Calculated properties

BMnV in P-62m, No. 189
functional: DFT (r2SCAN)
real relative permittivity (n² − k²) at 633 nm: 10
imaginary permittivity ε″ at 633 nm: 37

La6MgTe8 in Fm-3m
functional: r2SCAN+rVV10
real relative permittivity (n² − k²) at 633 nm: 3.8
imaginary permittivity ε″ at 633 nm: 2.7

AgAu2BaIn3Y2 in Amm2, No. 38
functional: DFT (r2SCAN)
real relative permittivity (n² − k²) at 633 nm: -3.7
imaginary permittivity ε″ at 633 nm: 19

Sc3Zn3N in Fd-3m
functional: DFT (r2SCAN)
real relative permittivity (n² − k²) at 633 nm: -4.1
imaginary permittivity ε″ at 633 nm: 15

AuCu2MgSc4 in R-3m, No. 166
functional: DFT (r2SCAN)
real relative permittivity (n² − k²) at 633 nm: -1.5
imaginary permittivity ε″ at 633 nm: 12

Sc8CP3Se3 in R-3m
functional: DFT (r2SCAN)
real relative permittivity (n² − k²) at 633 nm: 5.3
imaginary permittivity ε″ at 633 nm: 5.0

FeRuIr2 in P4/mmm
functional: DFT (r2SCAN)
real relative permittivity (n² − k²) at 633 nm: -14
imaginary permittivity ε″ at 633 nm: 43

SiZnZr4 in P4/mcc, No. 124
functional: DFT (r2SCAN)
real relative permittivity (n² − k²) at 633 nm: -2.6
imaginary permittivity ε″ at 633 nm: 19

AgCa2Zn16 in R3m, No. 160
functional: DFT (r2SCAN)
real relative permittivity (n² − k²) at 633 nm: -11
imaginary permittivity ε″ at 633 nm: 24

AlBa2Cu in Amm2, No. 38
functional: DFT (r2SCAN)
real relative permittivity (n² − k²) at 633 nm: -0.26
imaginary permittivity ε″ at 633 nm: 16

AgBa4Zn3 in Pmm2, No. 25
functional: DFT (r2SCAN)
real relative permittivity (n² − k²) at 633 nm: -8.6
imaginary permittivity ε″ at 633 nm: 13

CF2La4N in P2/m, No. 10
functional: DFT (r2SCAN)
real relative permittivity (n² − k²) at 633 nm: -1.1
imaginary permittivity ε″ at 633 nm: 3.9

Ag6BaSr5 in Cmmm, No. 65
functional: DFT (r2SCAN)
real relative permittivity (n² − k²) at 633 nm: 1.4
imaginary permittivity ε″ at 633 nm: 7.8

Sr2Pt2Sb in Immm
functional: r2SCAN+rVV10
real relative permittivity (n² − k²) at 633 nm: 3.6
imaginary permittivity ε″ at 633 nm: 17

Li4NbO4 in I4/m, No. 87
functional: DFT (r2SCAN)
real relative permittivity (n² − k²) at 633 nm: 1.2
imaginary permittivity ε″ at 633 nm: 0.13

Cu3InLa4 in Pmm2, No. 25
functional: DFT (r2SCAN)
real relative permittivity (n² − k²) at 633 nm: -7.2
imaginary permittivity ε″ at 633 nm: 20